crystal, system, method, remark, molecular adsorption energy (negative if bound) [eV]
"HfO2 (amorphous, bare surface)", "methoxo(methyl)bis(methylcyclopentadienyl)hafnium adsorbed, in-plane cell area 1.19 nm²", rev-vdW-DF2//r2SCAN+rVV10, this method missed its lab check on desorption; crowded by its periodic images; one patch of a glass that a learned potential made; the adsorbed molecule has a nearly broken bond, -2.34
α-cristobalite SiO2(101) with 4.9 NH2 per nm², "MoOCl4 adsorbed, 1.63 nm² cell", rev-vdW-DF2//r2SCAN+rVV10, "not checked against measurements; the slab has a lower form; the surface is metastable, as it has a lower form", -1.08
bare W(110) slab, "tetrakis(dimethylamido)hafnium adsorbed on a full inhibitor layer of acetone (bound by acetone → C3H5O* + ½ H2; 4.7 per nm²), less one molecule per cell,, in-plane cell area 1.48 nm²", r2SCAN+rVV10, not checked against measurements, -0.95
bare Cu(111) slab, "bis(acetylacetonato)dicarbonylruthenium adsorbed on a full inhibitor layer of butanethiol (bound by BuSH → C4H9S* + ½ H2; 6.1 per nm²), less one molecule per cell,, in-plane cell area 1.48 nm²", rev-vdW-DF2//r2SCAN+rVV10, not checked against measurements, -0.79
bare Ru(0001) slab, "trihydrido(trimethylamine)aluminium adsorbed on a full inhibitor layer of (dimethylamino)trimethylsilane (bound by SiMe3(NMe2) → SiC5H14N* + ½ H2; 1.9 per nm²), less one molecule per cell,, in-plane cell area 1.57 nm²", r2SCAN+rVV10, not checked against measurements, -3.97
clean distorted cubic-phase TaN(100), "MoO2Cl2 adsorbed on a full inhibitor layer of bis(dimethylamino)dimethylsilane (bound by SiMe2(NMe2)2 → SiC4H12N* + C2H6N*; 1.3 per nm²), less one molecule per cell,, in-plane cell area 1.54 nm²", optB88-vdW//r2SCAN+rVV10, not checked against measurements; its electronic state is in doubt; the ideal slab's distortion is peculiar to this cell, -6.18
amorphous Al2O3 surface with an OH density of 7.2 nm⁻² and chemisorbed O-Mo(PhEt)(PhEt·H)* formed when Mo(PhEt)2 reacts at O-H* with H transferred to one ethylbenzene ligand, "H2 adsorbed, in-plane cell area 2.22 nm²", HSE06-D3(BJ)//r2SCAN+rVV10, not checked against measurements; one patch of a glass that a learned potential made; the slab has a lower form, -0.08
clean TiN(100), "(1,3-cyclohexadiene)(p-cymene)ruthenium adsorbed on a full inhibitor layer of acetylacetone (enol) (bound by Hacac → C5H7O2* + ½ H2; 3.4 per nm²), less one molecule per cell,, in-plane cell area 1.78 nm²", optB88-vdW//r2SCAN+rVV10, not checked against measurements; its electronic state is in doubt, -0.84